DFT results

tetragonal CaPd₂SiAs (I4mm) by HSE06 -> elastic tensor component C33 165.3 GPa, elastic tensor component C44 45.82 GPa, ν (Hill average) 0.356, longitudinal sound velocity vl (polycrystalline) 4.795 km/s, speed of sound (shear waves, polycrystal) 2.270 km/s, θD from the mean sound velocity 290.5 K
trigonal SrMgAu₂Si₂ (P3̄m1) by GGA-PBEsol -> elastic tensor component C33 88.32 GPa, elastic tensor component C44 34.03 GPa, ν (Hill average) 0.282, longitudinal sound velocity vl (polycrystalline) 4.158 km/s, speed of sound (shear waves, polycrystal) 2.290 km/s, θD from the mean sound velocity 280.7 K
rhombohedral TaBSe (R3̄m) by HSE06+D3(BJ) -> elastic tensor component C33 141.7 GPa, elastic tensor component C44 48.05 GPa, ν (Hill average) 0.190
tetragonal La₂Pd₂PAsO₂ (P4mm) by GGA-PBEsol -> elastic tensor component C33 108.9 GPa, elastic tensor component C44 41.23 GPa, ν (Hill average) 0.303, longitudinal sound velocity vl (polycrystalline) 4.585 km/s, speed of sound (shear waves, polycrystal) 2.437 km/s, θD from the mean sound velocity 311.1 K
tetragonal La₃Zn₂Ga (P4/mmm) by GGA-PBEsol -> elastic tensor component C33 74.55 GPa, elastic tensor component C44 35.97 GPa, orientationally averaged unscreened plasma frequency 4.295 eV, ab-plane unscreened plasma frequency 4.281 eV, intraband plasma energy for polarisation parallel to the c axis 4.322 eV, orientationally averaged ρλ figure of merit 12.59 10⁻¹⁶ Ω m²
trigonal Ta₂Mo₂CN (P3̄m1) by GGA-PBEsol -> elastic tensor component C33 462.4 GPa, elastic tensor component C44 123.4 GPa, orientationally averaged unscreened plasma frequency 4.994 eV, ab-plane unscreened plasma frequency 5.210 eV, intraband plasma energy for polarisation parallel to the c axis 4.530 eV, orientationally averaged ρλ figure of merit 10.08 10⁻¹⁶ Ω m²
Sr2CdI6 (P-31m) by LDA -> elastic tensor component C33 18.84 GPa, elastic tensor component C44 4.06 GPa, max. Γ phonon freq. (computed cell) 144.7 cm^-1, ν (Hill average) 0.309
hexagonal LaZrB₄ (P6/mmm) by r²SCAN -> elastic tensor component C33 384.1 GPa, elastic tensor component C44 172.1 GPa, ν (Hill average) 0.136, longitudinal sound velocity vl (polycrystalline) 7.983 km/s, speed of sound (shear waves, polycrystal) 5.184 km/s, θD from the mean sound velocity 740.1 K
hexagonal TiMoInC (P6̄m2) by GGA-PBEsol -> elastic tensor component C33 290.0 GPa, elastic tensor component C44 103.2 GPa, ν (Hill average) 0.238, longitudinal sound velocity vl (polycrystalline) 6.266 km/s, speed of sound (shear waves, polycrystal) 3.676 km/s, θD from the mean sound velocity 499.4 K
trigonal HfV₅C₃N₃ (P3m1) by GGA-PBEsol -> elastic tensor component C33 609.5 GPa, elastic tensor component C44 114.6 GPa, ν (Hill average) 0.281, longitudinal sound velocity vl (polycrystalline) 8.155 km/s, speed of sound (shear waves, polycrystal) 4.499 km/s, θD from the mean sound velocity 714.9 K
tetragonal Cs₂TaSBr₅ (I4mm) by GGA-PBEsol -> elastic tensor component C33 16.50 GPa, elastic tensor component C44 6.94 GPa, ν (Hill average) 0.272, longitudinal sound velocity vl (polycrystalline) 2.015 km/s, speed of sound (shear waves, polycrystal) 1.127 km/s, θD from the mean sound velocity 116.1 K
tetragonal CaZnO₂ (P4/mmm) by GGA-PBEsol -> elastic tensor component C33 184.6 GPa, elastic tensor component C44 21.67 GPa, ν (Hill average) 0.308, longitudinal sound velocity vl (polycrystalline) 6.324 km/s, speed of sound (shear waves, polycrystal) 3.333 km/s, θD from the mean sound velocity 483.3 K
rhombohedral Ga₂CO (R3̄m) by HSE06 -> elastic tensor component C33 377.9 GPa, elastic tensor component C44 64.66 GPa, ν (Hill average) 0.314, longitudinal sound velocity vl (polycrystalline) 6.754 km/s, speed of sound (shear waves, polycrystal) 3.514 km/s, θD from the mean sound velocity 527.2 K
SrPd3Au2 (P6/mmm) by GGA-PBEsol -> elastic tensor component C33 254.0 GPa, elastic tensor component C44 49.04 GPa, orientationally averaged unscreened plasma frequency 4.197 eV, ab-plane unscreened plasma frequency 3.586 eV, intraband plasma energy for polarisation parallel to the c axis 5.209 eV, orientationally averaged ρλ figure of merit 15.17 10⁻¹⁶ Ω m²
tetragonal ScB₂C₂ (I4/mcm) by GGA-PBEsol -> elastic tensor component C33 225.2 GPa, elastic tensor component C44 55.91 GPa, ν (Hill average) 0.268, longitudinal sound velocity vl (polycrystalline) 9.880 km/s, speed of sound (shear waves, polycrystal) 5.564 km/s, θD from the mean sound velocity 890.0 K
Ti3C2N (P-3m1) by GGA-PBEsol -> elastic tensor component C33 549.5 GPa, elastic tensor component C44 217.8 GPa, ν (Hill average) 0.199, longitudinal sound velocity vl (polycrystalline) 10.37 km/s, speed of sound (shear waves, polycrystal) 6.357 km/s, θD from the mean sound velocity 979.8 K